SevenNet-l3i5 (machine-learned potential) gives NiRuSi<sub>2</sub> (space group P2<sub>1</sub>, No. 4) a lowest zone-center optical phonon frequency (negative if imaginary) of 106.2 cm^-1.

DFT (PBE) predicts that the (10-10) facet of Be<sub>2</sub>GaTi<sub>3</sub> (space group P-3m1, No. 164) (3.7 Å thick layer) (remark: doubtful: it includes the strain energy of another functional's geometry) has a surface energy σ of 2.26 J m⁻².

TASK predicts that NiPt<sub>3</sub>Si<sub>4</sub>Ti<sub>4</sub> (space group P-43m, No. 215) has a hole eff. mass (directional harmonic avg.) of 0.722 m_e.

rVV10 gives a two-dimensional structure of ordered InSe<sub>0.5</sub>S<sub>0.5</sub> (space group R3m, No. 160) (2 monolayers) a hole eff. mass (directional harmonic avg.) of 2.533 m_e.

PET-MAD-S 1.6 (machine-learned potential) predicts that ordered Zr<sub>0.2</sub>Ti<sub>0.8</sub>N (space group Immm, No. 71) has a volume per atom of 10.1 Å3/atom.

DFT (PBE) gives a slab cut parallel to the (110) plane of silicon dioxide (around 11 Å in thickness) a valence band maximum below the vacuum level of 7.88 eV.

DFT (PBEsol) gives a W-for-Mo substitution in CMoV (space group I-4m2, No. 119) (dopant: W, 25%) a lattice parameter a of 4.157 angstrom, a c of 8.060 angstrom, an average distance from the impurity site to the 3 nearest atoms of 2.055 angstrom and a ΔV/V (per-atom volumes) of 0.065 %.

DFT (LDA) predicts that a two-dimensional structure of S<sub>4</sub>TiV (space group P2/m, No. 10) (layer number N = 1) has a theoretical energy band gap of 0.00 eV.

DFT (LDA) predicts that a Sb-for-Sn substitution in romarchite (stannous oxide) (dopant: Sb, 25%) has a density of states within about 0.4 eV of the Fermi energy of 0.221 states/eV per atom.

DFT (PBEsol) gives AlGa2BNP3 (space group Pm) (remark: doubtful) a Voigt–Reuss–Hill shear modulus of 72.83 GPa, a Hill Young's modulus E<sub>H</sub> of 180.8 GPa, a Poisson's ratio from the Hill-averaged bulk and shear moduli of 0.241, an empirically estimated Vickers hardness of 11.00 GPa, a polycrystalline longitudinal sound velocity of 7.495 km s⁻¹ and an aggregate shear-wave velocity V<sub>S</sub> of 4.378 km s⁻¹.

DFT (PBE) gives the (11-20) facet of ordered Hf<sub>0.25</sub>Zr<sub>0.25</sub>Ti<sub>0.5</sub>N (space group R-3m, No. 166) (6.3 Å thick layer) a surface energy σ of 2.63 J m⁻².

PET-OMat-S (machine-learned potential) predicts that ordered Ge<sub>0.25</sub>Si<sub>0.75</sub> (space group C2, No. 5) has a volume per atom of 19.1 Å3/atom.